First-principles data

aqueous [Co(C6H6NO6)(H2O)2]⁻ (distorted octahedral, quartet, ligand bound by 1 amine N and 3 carboxyl O; ligand, in any protonation state: nitrilotriacetate) was studied in ωB97M-V/SMD//B3LYP-D4 with no outer waters, where its energy of the highest occupied molecular orbital equals -8.928 eV, its ε$_{LUMO}$ (orbital may be diffuse) equals 0.733 eV, its continuum solvation free energy ΔG$_{solv}$ equals -341.4 kJ/mol and its dipole moment μ about the centre of mass equals 7.97 D.
Within r2SCAN on HSE06 geometries, Pt incorporated on the Ga sublattice in GaAs (gallium arsenide) (charge +1, spin 1, about Cs symmetry, nucleus: As with 4 Ga at 2.45 to 2.46 Å, 6.2 Å from the atom with the most spin, mean of 2 alike, the higher in isotropic coupling's size of 2 such) (remark: the ground state is unsure; sensitive to the k-mesh; the isotropic part lacks core polarization; in a test radical the isotropic part was over 25% off the all-electron value) is found to have a ⁷⁵As isotropic hyperfine coupling constant a$_{iso}$ of 25.6 MHz and an axial hyperfine interaction parameter b for ⁷⁵As (where A∥ = a + 2b) of 4.93 MHz.
F-substituted rutile GeO$_2$ (P42/mnm) ([F] = 7.5×10²⁰ cm⁻³, 1.04% of O sites) (neutral dopants in a periodic supercell, undoped r2SCAN lattice parameters, without SOC) was studied in TASK on r2SCAN geometries (remark: not checked against measurements), where its ratio of doped to pristine band group velocity at the Fermi level, with supercell folding corrected for equals 1, its Bloch character of the unfolded band at the Fermi energy equals 98 %, its fluorine admixture in the band at the Fermi energy equals 0.4 % and its replaced-atom character of the undoped band at the Fermi surface equals 0.4 %.
Within PBEsol ΔSCF on r2SCAN+rVV10 geometries, a surface Si atom (bonded to O, Si and 2 Ge, and to N of the adsorbate; 1.1 Å below the adsorbate-free surface's top heavy atom) beside intact adsorbed Hf(NMe2)4 on Si$_{0.5}$Ge$_{0.5}$(100) with Si–OH and Ge–H on every dimer, alternating sides along the dimer row (adsorbed at an areal density of 0.82/nm²) (remark: its lab check passed, but had no case like this; one random arrangement of the alloy; at best metastable, as a reacted form is lower) is found to have a Si 2p3/2 BE (vs. E$_{vac}$ of the adsorbate-free surface, one-point calibration to experiment) of 105.03 eV and a silicon 2p3/2 core-electron binding energy shift (ΔCEBE) from the same level in the substrate of 1.26 eV.
Within G0W0@ωB97X-D3(BJ)//ωB97X-D3(BJ), gaseous PtMe3 (name: trimethylplatinum) (remark: not checked against measurements) is found to have a binding energy of occupied level 1 counted down from the HOMO, degenerate levels counted once of 7.5 eV, a binding energy of occupied level 2 counted down from the HOMO, degenerate levels counted once of 8.9 eV, a binding energy of occupied level 3 counted down from the HOMO, degenerate levels counted once of 9.2 eV, a binding energy of occupied level 4 counted down from the HOMO, degenerate levels counted once of 9.3 eV, a binding energy of occupied level 5 counted down from the HOMO, degenerate levels counted once of 9.6 eV and a binding energy of occupied level 6 counted down from the HOMO, degenerate levels counted once of 10.2 eV.
Within ωB97M-V/SMD//B3LYP-D4, the initial intermediate in the scission of the Si-N bond of SiF$_3$-NHSiH$_3$, a molecular model of silicon nitride, by H$_3$PO$_4$(aq) (no further explicit waters, etchant at 1 mol/L, associative path; at this point: adduct) is found to have a Si–N(leaving group) Wiberg bond index of 0.81, a q$_{IAO}$(central Si) of 1.98 e, an IAO atomic charge on the departing N atom of -1.20 e and a bond order (Wiberg) of the new Si–O linkage of 0.38.
An In atom (bonded to 5 O; 3.84 Å from the defect) at an O vacancy with one H 2.1 Å away (charge -1; as H on metal; the missing O was bonded to 2 In and 2 Zn; the metals nearest to the vacant site are Zn at 1.7 Å, In at 2.0 Å, Zn at 2.3 Å, In at 2.6 Å and Zn at 2.6 Å) in amorphous In-Zn oxide (In:Zn = 1:3) was studied in r²SCAN (remark: such values missed their lab check, which had only other elements; a learned potential made the glass; it may ionize in a larger cell; metals trap two of the electrons, and in HSE06 such forms are almost never as stable as charge +1), where its ¹¹⁵In NQCC (C_Q) equals -129 MHz and its asymmetry parameter η of the electric field gradient tensor equals 0.68.
Within r²SCAN, an In atom (bonded to 6 O; to 5 O without the defect; 2.68 Å from the defect) at interstitial H (charge +1; as a hydroxyl; nearest metals Ga at 2.5 Å, Ga at 2.5 Å, Zn at 2.6 Å, In at 2.7 Å and In at 2.7 Å) in a-InGaZnO (In:Ga:Zn = 2:1:2) (remark: not checked against measurements; a learned potential made the glass; includes a lasting rearrangement of the glass; without the cell's charged background, about 0.2 eV higher per unit of positive charge; with the core hole its sign may differ) is found to have an initial-state contribution to the In 1s binding energy shift from the average over In atoms in the defect-free film of 0.41 eV and an initial-state indium 1s core-electron binding energy minus that of the same atom without the defect of 0.06 eV.
Within r2SCAN+rVV10, the band of the rock of CH3 bonded to N (mixed with the rock of CH3 bonded to C; the higher in wavenumber of 2 such; 2 modes per cell) at the reacting site before the step N-Hf(NH2)(NEtMe)2* + NH3 → N-Hf(NH2)2(NEtMe)* + HNEtMe (earlier: Hf(NEtMe)4 binds at N-H and loses NEtMe as HNEtMe, then NH3 replaces the grafted group's NEtMe with NH2, releasing HNEtMe) on β-Si$_3$N$_4$(0001) with 6.0 NH$_2$/nm² and 6.0 NH/nm² (1.5 nm² supercell) (remark: such values missed their lab check in r2SCAN+rVV10) is found to have an intensity-weighted average harmonic wavenumber of 1235 cm-1.
rutile-type TiO$_2$ with 1 W on the Ti sublattice and 2 N on the O sublattice per 16-formula-unit cell (most favourable arrangement found, vanishing stress tensor, Fmm2) was studied in DD-PBE0 on r2SCAN+rVV10 geometries (remark: not checked against measurements), where its computed VBM–CBM gap equals 2.80 eV.
Within rev-vdW-DF2//r2SCAN+rVV10, the removal of one surface atom as ZrF4(g) on ZrN(100) surface carrying 14.3 adsorbed fluorine atoms per nm², with no adsorbates beforehand (surface unit cell of 0.84 nm²) (remark: not checked against measurements; a rebuilt layer, which a real surface needn't reach; an upper bound; the slab may be too thin) is found to have a lowest-energy removal cost among the sites examined, any ligands taken off the surface of 2.95 eV.
Within rev-vdW-DF2, the reaction SiH3CH3* → CH3* + SiH3* on Ni-terminated δ-Ni2Si(100) (axes b < a < c) precovered with 2.9 PF3 per nm² (1.05 nm² surface supercell) (remark: the barrier may be too high, as the path starts above the reactants' lowest state; the layer rearranges into a higher form than its reference, and a lower one may exist) is found to have a d$_{TS}$(C-Si), breaking bond of 2.65 Å, an imaginary frequency of the transition state (magnitude, rigid slab) of 103 cm-1, a net Bader charge of the adsorbate at the transition state of 0.06 e and a ΔE$_{ZPE}$‡ for the forward reaction of 0.01 eV.
An O atom (bonded to 1 In and 2 Ga; to 2 In and 2 Ga without the defect; 2.61 Å from the defect) at interstitial H (charge -1; as a hydroxyl; nearest metals In at 2.6 Å, In at 2.6 Å, In at 2.6 Å, Ga at 2.8 Å and In at 2.9 Å) in amorphous In-Ga oxide (In:Ga = 2:1) was studied in r²SCAN (remark: not checked against measurements; a learned potential made the glass; it may ionize in a larger cell; metals trap two of the electrons, and in HSE06 such forms are almost never as stable as charge +1; without the cell's charged background, about 0.2 eV higher per unit of positive charge; with the core hole its sign may differ), where its initial-state contribution to the O 1s binding energy shift from the average over O atoms in the defect-free film equals -0.81 eV and its initial-state oxygen 1s core-electron binding energy minus that of the same atom without the defect equals -1.08 eV.
Within RPBE//rev-vdW-DF2, MoO$_2$Br$_2$* → MoO$_2$Br* + Br* on Mo(321) already carrying 16.2 × 10¹⁴ B adatoms/cm² (1.11 nm² surface supercell) (remark: it may split as it lands; the search may have missed a lower arrangement of the layer) is found to have a forward barrier E$_a$,fwd, referenced to the adsorbed reactant of 0.75 eV.
Within DD-r2SCAN, H in an interstitial position next to B incorporated on the Al sublattice in AlN (aluminum nitride) (total spin moment of 1 μB in the 0 charge state and 0 μB in the -1 charge state, with a metastable structure in the -1 charge state) (remark: one charge is never the lowest (negative U); such barriers missed their lab check, and real ones can be far lower) is found to have a classical electron trapping barrier from configuration-coordinate potential energy curves, defect charge 0 before capture of 0.00 eV and a Marcus barrier height for electron trapping at the defect with charge 0 of 0.01 eV.
Within HSE, an O monovacancy next to Ga incorporated on the Mg sublattice in MgO (magnesium oxide) (charge 0, spin 1/2, about C4v symmetry, nucleus: O with 6 Mg at 2.10 to 2.11 Å, 4.51 Å from the atom with the most spin, mean of 4 alike) is found to have a smallest-magnitude principal value of the ¹⁷O hyperfine tensor of -25.1 MHz, an intermediate-magnitude principal value of the ¹⁷O hyperfine tensor of -25.3 MHz, a ¹⁷O HFC principal value A$_{ii}$ (greatest in magnitude) of -34.0 MHz and a core-polarization contribution to the ¹⁷O isotropic hyperfine coupling constant of 1.87 MHz.
the gas-phase oxidative addition IrCl(CO)3 + CH4 → IrH(CH3)Cl(CO)3 was studied in transition-state theory with Eckart tunneling on r2SCAN-D4//ωB97X-D3(BJ) (remark: the same calculation in ωB97M-V missed its lab check on rates; may be far slower at low pressure), where its log10 k at 100 °C (high-pressure limit, k in cm³ molecule⁻¹ s⁻¹) equals -32.1, its log10 k at 200 °C (high-pressure limit, k in cm³ molecule⁻¹ s⁻¹) equals -28.0, its log10 k at 300 °C (high-pressure limit, k in cm³ molecule⁻¹ s⁻¹) equals -25.3 and its log10 k at 400 °C (high-pressure limit, k in cm³ molecule⁻¹ s⁻¹) equals -23.3.
Y incorporated on the Al sublattice next to C incorporated on the O sublattice in corundum (Al$_2$O$_3$) (charge +3, spin 1/2, about C1 symmetry, nucleus: O with 1 C at 1.41 Å, 2 Al at 1.91 to 2.11 Å and 1 Y at 2.39 Å, 1.41 Å from the atom with the most spin) was studied in r2SCAN on HSE06 geometries (remark: in a test radical the isotropic part was over 25% off the all-electron value), where its ¹⁷O isotropic hyperfine coupling constant equals -14.9 MHz and its anisotropic part b of the ¹⁷O hyperfine interaction (A∥ = a$_{iso}$ + 2b) equals -12.1 MHz.
Within harmonic transition-state theory on RPBE//rev-vdW-DF2, the reaction HfBr2* → HfBr* + Br* on Si-terminated HfSi(210) (axes b < c < a) is found to have a decadic logarithm of the forward rate coefficient in s⁻¹ at 200 °C of 0.1, a decadic logarithm of the forward rate coefficient in s⁻¹ at 300 °C of 2.3, a decadic logarithm of the forward rate coefficient in s⁻¹ at 400 °C of 3.8 and a log10 of the reverse rate coefficient in s⁻¹ per surface site at 300 °C, for unit coverages of the reacting species of 10.5.
Within ωB97M-V//r2SCAN+rVV10, SiH$_3$(NiPr$_2$) adsorbed on H-terminated Si(110), with one H on each top Si atom (coverage 0.80 × 10¹⁴ cm⁻², molecular state) (remark: not checked against measurements) is found to have an adsorption energy (negative if bound) of -0.56 eV.
Within r2SCAN+rVV10, the reaction Si-Si + H2 → Si-H + H-Si of one molecule with one Si-Si bond in amorphous Si$_{44}$O$_{66}$ (SiOₓ, x = 1.5) (at one 2.36 Å bond picked for a low transition state and for a low product, with the attacked Si bonded to 2 O and 2 Si, and the leaving Si to 2 O and 2 Si at angles of 100°, 101° and 108° to the bond, at the transition state) (remark: the glass is a bond-switching model; other bonds change too; the highest of 2 saddles) is found to have an imaginary vibrational frequency with the remaining glass atoms frozen of 837 cm-1, a Si···Si separation between the attacked centre and the departing atom of 2.73 Å, a Si–H distance (attacked atom to the molecule's attacking atom) of 1.69 Å, a H···H distance (attacking atom of the molecule to transferred atom) of 1.26 Å and a Si(leaving)–H(transferred) distance of 2.43 Å.
A free-standing wire, 1.74 nm across and running along [110], of CoAl intermetallic in Pm$\bar{3}$m (wire stoichiometry Al$_{42}$Co$_{42}$, 84 atoms in the 1D unit cell) was studied in GGA-PBEsol, where its N$_{broken}$/N$_{bulk}$ for bonds no longer than 2.93 Å in the ideal cut equals 15 % and its fraction of undercoordinated atoms in the ideal bulk-cut structure equals 48 %.
Be incorporated on the N sublattice in HfN (hafnium nitride) in Fm$\bar{3}$m was studied in PBEsol on r2SCAN geometries (remark: not checked against measurements), where its E$_{sol}$(Be) vs. bulk Be and N$_2$ equals 4.76 eV.
A free-standing wire, 1.5 nm across and running along [100], of Os$_2$Al$_3$ intermetallic in I4/mmm (wire stoichiometry Al$_{24}$Os$_{16}$, 40 atoms in the 1D unit cell) was studied in r²SCAN (remark: magnetic here, unlike the bulk, perhaps spuriously; functionals differ widely on its moments; its moments gain little, and may vanish with more k-points), where its maximum atomic magnetic moment equals 0.29 μB, its minimum atomic magnetic moment m$_{min}$ (negative when opposite to the largest moment) equals -0.26 μB and its sum of local magnetic moments per 40-atom cell equals 0.14 μB.
Within ωB97X-D3(BJ), the gas-phase protonolysis TS for CrO$_2$Cl$_2$ + H$_2$O$_2$ → CrO$_2$(OOH)Cl + HCl (on the singlet surface) is found to have a Cr-Cl distance (breaking bond) of 2.77 Å, a Mayer bond order (MBO) of the Cr–Cl bond being broken of 0.43, a H-O distance (breaking bond) of 1.10 Å, a Mayer bond order (MBO) of the H–O bond being broken of 0.62, a d(Cr–O) of the forming bond of 1.97 Å and a Mayer's bond order for the nascent chromium-oxygen bond of 0.83.
Ti on Si's site next to interstitial C in 4H-SiC in P63mc (4H polytype, charge -1, spin 1/2, on the quasi-cubic site of Si, about Cs symmetry, nucleus: C with 4 Si at 1.83 to 1.90 Å, 2.61 Å from the atom with the most spin, mean of 2 alike) was studied in PBEsol on HSE06 geometries, where its ¹³C Fermi contact term a equals 21.0 MHz, its dipolar ¹³C hyperfine coupling constant T (A∥ = a$_{iso}$ + 2T) equals 2.17 MHz and its ∫(ρ↑ − ρ↓) dV over the atom's Voronoi cell equals 0.023 electrons.
Within HSE, a freestanding buckled arsenene monolayer with one adsorbed Al atom is found to have a maximum stable charge state of 1 e and a most negative stable charge state of -1 e.
The reaction O-Zr(C5H5)(NMe2)2* + NH3 → O-Zr(NH2)(NMe2)2* + CpH (co-reactant's ligand exchange; following O-H* + ZrCp(NMe2)3 → O-Zr(C5H5)(NMe2)2* + HNMe2; the grafted Zr is bonded to one O of the surface) on (101)-oriented alpha-cristobalite SiO$_2$ with a silanol number of 4.9 OH/nm2 (all single silanols) (1.63 nm² surface cell) was studied in transition-state theory on r2SCAN+rVV10 (remark: this method missed its lab check on barriers; a barrierless path may exist; a higher saddle may lie on the way; the products lie above the transition state), where its decadic logarithm of the unimolecular rate constant (s⁻¹) for reaction of the adsorbed complex at 300 °C equals 0.3 and its decadic logarithm of the unimolecular rate constant (s⁻¹) for reaction of the adsorbed complex at 400 °C equals 2.2.
ZnTe:Cl (F-43m, N_Cl = 5.6×10²⁰ cm⁻³, 3.12% of Te sites) (neutral dopants in a periodic supercell, lattice constants fixed at the undoped r2SCAN+rVV10 values, without SOC) was studied in r²SCAN (remark: not checked against measurements; its carriers are neither clearly free nor bound; the conduction band edge is ill-defined), where its dopant-induced shift of the lowest CBM sublevel equals -0.305 eV, its spectral weight of the lowest sublevel of the split CBM equals 65 %, its dopant-induced shift of the second-lowest CBM sublevel equals 0.183 eV and its Bloch spectral weight of the next-to-lowest level of the split CB edge equals 31 %.
Zr-O bond breaking by HF(aq) in ZrO$_2$ modeled as a Zr(OH)$_3$-OZr(OH)$_3$ cluster (+1 explicit H₂O, etchant 1 mol/L, metal coordinates the incoming group first) was studied in LC-ωPBE-D3(BJ)/SMD//B3LYP-D4 (remark: this method missed its lab check; includes the metal's uptake of water; the metal may hold too few waters; forms with a further bridge, which can be much lower, were left out), where its free energy of the pre-reaction complex with respect to the isolated reactants at 25 °C equals -15.8 kJ/mol, its free energy of TS1 (Zr–F formation with H transfer) relative to the isolated reactants at 25 °C equals -8.4 kJ/mol, its relative free energy ΔG of IM1 at 25 °C (bond still intact, new ligand other than water at the metal centre, separated reactants taken as zero) equals -74.0 kJ/mol, its ΔG‡(TS2, H transfer) measured from the separated reactants at 25 °C equals -25.6 kJ/mol, its ΔG of the second intermediate vs. separated reactants (bond intact, new ligand other than H2O on the metal, 25 °C) equals -69.5 kJ/mol and its relative free energy of the product complex (PC) at 25 °C, with the sum of the isolated reactants set to zero equals -32.0 kJ/mol.
Ru diffusion along the coincidence interface of Cu(111) with Ru(0001) (coincidence lattice with 13:12 surface cells, θ = 16.1°, ε(Ru) = -2.7%, -2.7%) was studied in GGA-PBEsol (remark: the same calculation in r2SCAN missed its lab check; an idealized interface), where its Ru–V pair migration energy along [$\bar{1}$01] (Cu sites) equals 0.97 eV and its Ru–V pair migration energy along [1$\bar{2}$1] (Cu sites) equals 0.97 eV.
The recoil ejection of Mo from the surface of monolayer of MoS$_2$ with S replaced by Cl at 2.9 per nm² (outward normal kick of 12.14 eV, Mo site with 4 Mo-S and 2 Mo-Cl bonds to the surface, 1.90 Å down from the uppermost atom, 1.40 nm² surface cell at 0 K, one trajectory) was studied in r2SCAN molecular dynamics, where its PE gain (t = 140.9 fs) equals 7.71 eV, its PE gain (t = 174.57 fs) equals 8.13 eV, its PE gain (t = 211.35 fs) equals 7.73 eV, its PE gain (t = 307.38 fs) equals 7.85 eV, its PE gain (t = 369.62 fs) equals 8.40 eV and its PE gain (t = 407.02 fs) equals 7.34 eV.